trigonal Sn2YN3 (P-3m1); vdW-DF2; C44 24.48 GPa; ν_VRH 0.396; longitudinal sound speed in the polycrystalline material 4.725 km/s; polycrystalline transverse sound velocity 1.963 km/s; Debye temperature derived from elastic moduli 263.0 K
CsRb2ScP2O8 (P-3m1); r²SCAN+D3(BJ)-ATM (remark: doubtful); mh* (harmonic average over directions) 2.757 mₑ
Al3PAs2 (P3m1), +0.8% biaxial strain in the (0001) plane; GFN1-xTB (tight binding); total energy per atom referenced to zero strain 1.188 meV atom⁻¹; half-trace of the in-plane stress tensor (compression negative) 1.086 GPa
hexagonal TaSi (P-6m2); DFT-HSE06; electronic density of states near the Fermi level (within about 0.2 eV) 0.305 states/eV per atom; Fermi-surface average of vF 8.354 10⁵ m/s
BaGe2O5 (C2/c); DFT-HSE06; frequency of the lowest Γ-point optical mode (negative values denote imaginary frequencies) 16.33 cm⁻¹
cubic GaIrHfMg (F-43m); DFT (LDA); E_f -0.6 eV per atom
Sc3FeO (Pm-3m), -1.5% biaxial strain in the (111) plane, other dimensions held; AM05; electronic density of states near the Fermi level (within about 0.2 eV) 1.175 states/eV per atom; spin polarisation near the Fermi level 17.05 %; maximum spin magnetic moment on a single atom 2.219 μ_B
rhombohedral Ga5As4Sb (R3m), pressurized to 3 GPa; PBE0; theoretical E_gap 1.3 eV
CaMgNb2B8 (Immm); PET-OMat-S (machine-learned potential); E_f -0.5 eV per atom
trigonal PuCs2Br6 (P-3m1); HSE06+SOC; theoretical E_gap 2.2 eV
Li2Ba2ZrS5 (C2/m), +1% biaxial strain in the (001) plane, other dimensions held; DSH; theoretical Eg (direct) 2.856 eV
cubic GaZr3C (Pm-3m); DFT-PBEsol; E_f -0.6 eV per atom
tetragonal HfY2P3 (I4/mmm); DFT-PBEsol (remark: doubtful: it relaxed to a cell whose proportions differ from the given one's by over 8%); V/N 20 Å³/atom
Ti3Ir2NiZnAl2 (Amm2); MS-B86bl; theoretical E_gap 0.0 eV
Fr2AgGaF6 (Fm-3m), -1.5% biaxial strain in the (111) plane; DFT-r2SCAN; V/N 17 Å³/atom
monoclinic TiZrSi2 (P2_1/m); DFT-PBEsol; E_f -0.9 eV per atom